Calculated properties

formula & symmetry & theory & rigidity modulus [GPa] & tensile modulus [GPa] \\
\hline
barium orthotitanate (Ba₂TiO₄) & I4/mmm & r²SCAN & 58 & 148 \\